Calculated properties

## interface of Al0.4375Ga0.5625N with AlN, pseudomorphic on GaN(0001)
HSE06 with spin–orbit coupling results
remark: this method failed a lab check: barrier for holes
valence band discontinuity ΔEv (positive if higher in the first layer): 0.214 eV

## interface of β-Al0.75Ga1.25O3 with β-Al0.25Ga1.75O3, pseudomorphic on β-Al0.25Ga1.75O3(−201)
a dielectric-dependent hybrid with spin–orbit coupling results
remark: this method failed a lab check: barrier for holes
valence band discontinuity ΔEv (positive if higher in the first layer): -0.104 eV

## In0.9375Al0.0625As0.3125P0.6875/ZnSe0.25Te0.75 on InAs0.5P0.5(110)
HSE06 with spin–orbit coupling results
valence band discontinuity ΔEv (positive if higher in the first layer): -0.0618 eV
calculated Eg(first layer): 0.995 eV
calculated Eg(second layer): 1.85 eV

## Ca0.5Pb0.5Zr0.5Ge0.5O3/NaSbO3 on Ca0.5Pb0.5Zr0.5Ge0.5O3(001)
a dielectric-dependent hybrid with spin–orbit coupling results
valence band discontinuity ΔEv (positive if higher in the first layer): 1.75 eV
calculated Eg(first layer): 4.44 eV
calculated Eg(second layer): 3.12 eV

## interface of In0.1875Ga0.8125P with ZnS0.8125Te0.1875, pseudomorphic on In0.125Ga0.875P(110)
HSE06 with spin–orbit coupling results
valence band discontinuity ΔEv (positive if higher in the first layer): 0.378 eV
calculated Eg(first layer): 2.13 eV
calculated Eg(second layer): 2.45 eV

## interface of GaN with In0.25Ga0.75N, pseudomorphic on GaN(0001)
HSE06 with spin–orbit coupling results
remark: this method failed a lab check: barrier for holes
valence band discontinuity ΔEv (positive if higher in the first layer): -0.267 eV

## interface of β-Al0.25Ga1.75O3 with β-Al1.5In0.5O3, pseudomorphic on β-Al0.25Ga1.75O3(−201)
a dielectric-dependent hybrid with spin–orbit coupling results
remark: this method failed a lab check: barrier for holes
valence band discontinuity ΔEv (positive if higher in the first layer): 0.0110 eV

## interface of In0.375Ga0.625N with In0.3125Al0.125Ga0.5625N, pseudomorphic on In0.375Ga0.625N(10−10)
HSE06 with spin–orbit coupling results
remark: this method failed a lab check: barrier for holes
valence band discontinuity ΔEv (positive if higher in the first layer): -0.0311 eV

## interface of CaSnO3 with La0.5Y0.5LuO3, pseudomorphic on PrScO3(001)
a dielectric-dependent hybrid with spin–orbit coupling results
valence band discontinuity ΔEv (positive if higher in the first layer): -1.41 eV
calculated Eg(first layer): 4.61 eV
calculated Eg(second layer): 6.45 eV

## Ge/Cd0.25Mg0.75S on GaAs(110)
HSE06 with spin–orbit coupling results
valence band discontinuity ΔEv (positive if higher in the first layer): 2.88 eV
calculated Eg(first layer): 0.711 eV
calculated Eg(second layer): 3.71 eV

## LaAl0.25Y0.75O3/LaScO3 on LaScO3(001)
a dielectric-dependent hybrid with spin–orbit coupling results
valence band discontinuity ΔEv (positive if higher in the first layer): 0.0655 eV
calculated Eg(first layer): 6.65 eV
calculated Eg(second layer): 6.17 eV

## interface of Ge with Al0.75Ga0.25As0.375P0.625, pseudomorphic on GaAs(110)
HSE06 with spin–orbit coupling results
valence band discontinuity ΔEv (positive if higher in the first layer): 1.28 eV
calculated Eg(first layer): 0.711 eV
calculated Eg(second layer): 1.98 eV

## interface of Al0.1875Ga0.8125N with In0.375Ga0.625N, pseudomorphic on In0.125Ga0.875N(0001)
HSE06 with spin–orbit coupling results
remark: this method failed a lab check: barrier for holes
valence band discontinuity ΔEv (positive if higher in the first layer): -0.410 eV

## interface of NaTa0.25Sb0.75O3 with PbSnO3, pseudomorphic on GdScO3(001)
a dielectric-dependent hybrid with spin–orbit coupling results
valence band discontinuity ΔEv (positive if higher in the first layer): -1.11 eV
calculated Eg(first layer): 3.91 eV
calculated Eg(second layer): 3.22 eV

## interface of Si0.09375Ge0.90625 with GaAs, pseudomorphic on GaAs(110)
HSE06 with spin–orbit coupling results
valence band discontinuity ΔEv (positive if higher in the first layer): 0.533 eV
calculated Eg(first layer): 0.745 eV
calculated Eg(second layer): 1.30 eV

## interface of Ge with Zn0.25Mg0.75S, pseudomorphic on GaAs(110)
HSE06 with spin–orbit coupling results
valence band discontinuity ΔEv (positive if higher in the first layer): 2.98 eV
calculated Eg(first layer): 0.711 eV
calculated Eg(second layer): 3.98 eV